MFM capacitor at 0 V (ferroelectric: Pca21 Hf0.5Zr0.5O2 (001), both electrodes: Si-terminated CoSi2 (001)), 8 cation planes thick, ordered alloy, fluorite-type CoSi2 strained to fit the film, abrupt single-domain model, polarization counted from cubic fluorite, with 1/2 O removed and 1/2 F added for each outermost cation at its top interface, polarized away from the top interface, at the interface that the polarization points toward | r2SCAN+rVV10 (remark: not checked against measurements; the electrode is strained by up to 5.1%) | areal density of contacts from the film's O to the electrode's Si 7.6 per nm² | shortest length of contacts from the film's O to the electrode's Si 1.73 Å | mean length of contacts from the film's O to the electrode's Si 1.73 Å | areal density of contacts from the film's Hf to the electrode's Si 15.1 per nm² | shortest length of contacts from the film's Hf to the electrode's Si 2.81 Å | mean length of contacts from the film's Hf to the electrode's Si 2.95 Å